First-principles data

* m-hafnia, tin–tin complex (Sn_Hf–Sn_Hf), charge +1, spin 1/2, about C1 symmetry, nucleus: Hf with 7 O at 2.04 to 2.24 Å, 2.24 Å from the atom with the most spin: PBEsol on HSE06 geometries (remark: the isotropic part lacks core polarization) ¹⁷⁷Hf isotropic hyperfine parameter a_iso -10.3 MHz, dipolar ¹⁷⁷Hf hyperfine coupling constant T (A∥ = a_iso + 2T) -0.36 MHz